A (100)-oriented surface of NbW2Mo3 in C2/m, #12 (film thickness 4.7 Å) was studied in r2SCAN, where its γ_surf equals 4.08 J/m2.
The (010) surface of Mo3WSi8 in Immm (3.9 Å film) was studied in SevenNet-l3i5 (machine-learned potential), where its γ_surf equals 1.22 J/m2.
Within PBEsol, a (001)-oriented surface of NiAu in C2/m, #12 (film thickness 12.9 Å) is found to have a γ_surf of 1.58 J/m2.
A (11-20)-oriented surface of InGaSbAs in P3m1, #156 (film thickness 4.4 Å) was studied in PBE, where its γ_surf equals 0.33 J/m2.
Within SevenNet-0 (machine-learned potential), the (110) surface of MnNiAs in F-43m (4.0 Å film) is found to have a γ_surf of 1.18 J/m2.
A (11-20)-oriented surface of SrCaO2 in P-6m2, #187 (film thickness 5.1 Å) was studied in MACE-MPA-0 (machine-learned potential), where its γ_surf equals 1.15 J/m2.
A (010)-oriented surface of W2GeSi3 in Amm2, #38 (film thickness 4.6 Å) was studied in PET-MAD-S 1.6 (machine-learned potential), where its γ_surf equals 2.09 J/m2.
Within PBEsol, the (100) surface of Ti4CN in I-4m2 (8.3 Å film) is found to have a γ_surf of 2.03 J/m2.
A (0001)-oriented surface of hexagonal Ni3Sn (film thickness 4.2 Å) was studied in PBEsol, where its γ_surf equals 1.63 J/m2.
Within PBEsol, a (010)-oriented surface of Zn4S3Se in Cm, #8 (film thickness 7.7 Å) is found to have a γ_surf of 0.42 J/m2.
Within PBE, a (010)-oriented surface of copper diselenide (CuSe2) in Pnnm, #58 (film thickness 15.3 Å) (remark: doubtful: it includes the strain energy of another functional's geometry) is found to have a γ_surf of 0.09 J/m2.
Within PET-OMat-S (machine-learned potential), a (010)-oriented surface of CSi7 in Cm, #8 (film thickness 3.6 Å) is found to have a γ_surf of 0.99 J/m2.
Within LDA, a (010)-oriented surface of dicopper tin trisulfide (Cu2SnS3) in Cc, #9 (film thickness 5.7 Å) (remark: doubtful: it includes the strain energy of another functional's geometry) is found to have a γ_surf of 0.63 J/m2.
A (0001)-oriented surface of rhombohedral elemental antimony in R-3m, #166 (film thickness 18.4 Å) was studied in PET-MAD-S 1.6 (machine-learned potential), where its γ_surf equals 0.19 J/m2.
The (100) surface of AlGa2N3 in Imm2 (7.9 Å film) was studied in PBE+D3(BJ) (remark: doubtful: it includes the strain energy of another functional's geometry), where its γ_surf equals 2.36 J/m2.
Within LDA, a (001)-oriented surface of metallic silver (Ag) in Fm-3m, #225 (film thickness 16.0 Å) is found to have a γ_surf of 1.29 J/m2. In experiments on Ag (Fm-3m), the mean surface energy is 1.14 J/m² (crystal-vapor).
Within PET-OMat-S (machine-learned potential), the (100) surface of PtAu5 in C2/m (14.2 Å film) is found to have a γ_surf of 0.76 J/m2.
A (110)-oriented surface of TiVGe4 in F222, #22 (film thickness 6.5 Å) was studied in SevenNet-0 (machine-learned potential), where its γ_surf equals 0.87 J/m2.
The (11-20) surface of AgAl in P-6m2 (5.9 Å film) was studied in PET-MAD-S 1.6 (machine-learned potential), where its γ_surf equals 0.98 J/m2.
A (11-20)-oriented surface of SrGaAl2Si in P-3m1, #164 (film thickness 6.3 Å) was studied in r2SCAN (remark: doubtful: it includes the strain energy of another functional's geometry), where its γ_surf equals 0.83 J/m2.
Within PBE, a (11-20)-oriented surface of Pb3SSeTe in P3m1, #156 (film thickness 4.4 Å) is found to have a γ_surf of 0.17 J/m2.
A (11-20)-oriented surface of Zn5S3Se2 in R3m, #160 (film thickness 5.8 Å) was studied in PBE+D3 (remark: doubtful: it includes the strain energy of another functional's geometry), where its γ_surf equals 0.70 J/m2.
Within r2SCAN, a (100)-oriented surface of Ti2SeS in Imm2, #44 (film thickness 6.7 Å) (remark: doubtful: it includes the strain energy of another functional's geometry) is found to have a γ_surf of 1.39 J/m2.
The (001) surface of AlN in Fm-3m (10.1 Å film) was studied in PBE, where its γ_surf equals 1.33 J/m2.